second intermediate in the aqueous cleavage of the B-N bond of B(OH)2-NHB(NH2)2 (a cluster model of boron nitride) by water, 3 further explicit waters, in pure water, associative path; at this point: adduct / B3LYP-D4/C-PCM / d(B–N) for the bond to the leaving group 1.637 angstrom
amorphous-phase InGaZnO4, Ga atom (bonded to 4 O; 3.18 Å from the defect) at interstitial H (charge -1; as H on metal; nearest metals Ga at 1.7 Å, Zn at 1.8 Å, Ga at 2.9 Å, Zn at 2.9 Å and Ga at 3.2 Å) / DFT-r2SCAN (remark: not checked against measurements; a learned potential made the glass; usually not the lowest form at this charge; without the cell's charged background, about 0.2 eV higher per unit of positive charge; with the core hole its sign may differ) / initial-state Ga 1s binding energy relative to the average for gallium in the defect-free film 0.00 eV / Ga 1s BE shift (initial state only, same atom, defective minus pristine) -0.06 eV
otherwise unpassivated In0.5Ga0.5As(110) surface, reaction CH3* + H* → CH4(g) (recombinative desorption) at two bonded surface atoms (Ga-CH3 and As-H), lateral cell area of 1.46 nm² / transition-state theory on ωB97M-V//r2SCAN+rVV10 (remark: r2SCAN+rVV10 missed its lab check on barriers; a higher saddle may lie on the way; one random arrangement of the alloy) / log10 of the rate coefficient for crossing the barrier, in s⁻¹, at 400 °C 0.1 / log10 of the rate coefficient for crossing the barrier, in s⁻¹, at 550 °C 2.5 / log10 of the rate coefficient for crossing the barrier, in s⁻¹, at 700 °C 4.1
diffusion of the Al self-interstitial in bulk CsCl-type IrAl / DFT-r2SCAN (remark: not checked against measurements) / Em 0.58 eV